Simulation summary

| compound | space group | system | functional | remark | result |
|---|---|---|---|---|---|
| Mg14MnBi | P-6m2 | neutral antisite Mn on the Mg sublattice (next to 10 Mg and 2 Mn), supercell size: 32 atoms | HSE06 | - | density of electronic states g(E) within roughly 0.4 eV on either side of the Fermi level 0.389 states/eV per atom; spin polarization near E_F -10.18 %; largest single-site spin moment (m_max) 4.608 Bohr magnetons |
| Ba2CuGa7 | Cmm2 | Ga-site Sn (site 1 of 5), sublattice concentration 1/21 | PBEsol | doubtful | density of electronic states g(E) within roughly 0.4 eV on either side of the Fermi level 0.339 states/eV per atom |
| TiAl3-type Pd3In | I4/mmm | In-site vanadium, sublattice concentration 1/8 | r2SCAN | - | a 4.080 Å; length of lattice vector c 7.605 Å; mean dopant-site bond length (CN = 12) 2.772 Å; relative change in volume per atom -0.961 % |
| PbSn2S2Se | Cmc21 | (110)-oriented surface, t_film = 11.3 Å | PBEsol | doubtful: the cell's symmetry or starting geometry may have kept it from a lower structure | electron affinity 3.72 eV |
| ZrSnS4 | Pmc21 | two-dimensional (2D) nanosheet, layer number N = 1 | PET-OMAD-S+D3(BJ) (machine-learned potential) | - | formation enthalpy -0.95 eV/atom |
| Cs2IrOCl5 | Cmcm | (001) surface, 8.6 Å film | HSE06 | - | computed band-gap energy 2.67 eV |
| SrAgO2 | C2/m | (110) surface, 20.0 Å film | r2SCAN | - | WF 5.37 eV |
| YNi5B2 | Immm | Zr substituting for Y, 1 in 4 | HSE06 | - | density of electronic states g(E) within roughly 0.4 eV on either side of the Fermi level 0.331 states/eV per atom |
| MnNi5 | Cmmm | (100) surface, 7.0 Å film | vdW-DF-cx | - | WF 4.59 eV |
| LaCoAl6 | P4/mmm | Al-site Zn (5-fold site), sublattice concentration 1/24 | r2SCAN | - | ΔE_sub -0.21 eV |
| Na2Cu2ZrS4 | C2/m | (001) surface, 19.5 Å film | vdW-DF-cx | - | electron affinity 2.76 eV |
| BaAgAsTe3 | P21/m | (110)-oriented surface, t_film = 7.8 Å | r2SCAN | - | ionisation energy 4.31 eV |
| VO2 | P-1 | (010)-oriented surface, t_film = 15.0 Å | PBEsol | - | surface energy γ 0.52 J/m2 |
| Cd3HgSSe3 | Amm2 | - | HSE06 | - | computed band-gap energy 1.08 eV |
| Nb2CN | Cmc21 | - | PBEsol | - | density of electronic states g(E) within roughly 0.4 eV on either side of the Fermi level 0.516 states/eV per atom |
| Zr2NbCN2 | I4/mmm | neutral N-on-C antisite, 30-atom cell | PBEsol | - | density of electronic states g(E) within roughly 0.4 eV on either side of the Fermi level 0.322 states/eV per atom |